Q: What does r2SCAN meta-GGA give for Ir₃LuSi₂ in P6/mmm?
A: The total magnetic moment per atom is 0.00 μB/atom.

Q: What does GGA-PBEsol give for BiKO₆Ti₂ in Pmc2₁?
A: The total magnetic moment per atom is 0.00 μB/atom.

Q: What does HSE06 hybrid DFT give for Ba₂HgO₆W in Fm3̄m?
A: The total magnetic moment per atom is 0.00 μB/atom.

Q: What does r2SCAN+rVV10 give for CCuNO in Cmcm?
A: The total magnetic moment per atom is 0.00 μB/atom.

Task: estimate the r2SCAN+rVV10 result for RuTe₂ (ruthenium ditelluride) in Pa3̄.
Answer: total magnetic moment per atom 0.00 μB/atom

Task: estimate the r2SCAN meta-GGA result for F₇LaZr in P2₁.
Answer: total magnetic moment per atom 0.00 μB/atom

Q: What does r2SCAN+rVV10 give for KGeCl3 in P21/m?
A: The total magnetic moment per atom is 0.00 μB/atom.

Q: What does r2SCAN meta-GGA give for antiperovskite CInY₃?
A: The total magnetic moment per atom is 0.00 μB/atom.

Task: estimate the optB86b-vdW result for CdS (cadmium(II) sulfide) in P3m1.
Answer: total magnetic moment per atom 0.00 μB/atom

Task: estimate the r2SCAN+rVV10 result for BaSbS2F in Pmn21.
Answer: total magnetic moment per atom 0.00 μB/atom

Q: What does r2SCAN meta-GGA give for In₂LiP₂ in R3̄m?
A: The total magnetic moment per atom is 0.00 μB/atom.

Task: estimate the r2SCAN+rVV10 result for elpasolite Cs₂F₆KLu.
Answer: total magnetic moment per atom 0.00 μB/atom

Task: estimate the r2SCAN+D3 result for (HF)3(NF3) in R-3.
Answer: total magnetic moment per atom 0.00 μB/atom

Task: estimate the r2SCAN+rVV10 result for YRh3Si2 in Cmmm.
Answer: total magnetic moment per atom 0.00 μB/atom

Task: estimate the r2SCAN meta-GGA result for AuH₃Mg₃Pd₂ in P3̄m1.
Answer: total magnetic moment per atom 0.00 μB/atom

Task: estimate the r2SCAN meta-GGA result for Al₂BeSi₃W₁₈ in Pmmm.
Answer: total magnetic moment per atom 0.00 μB/atom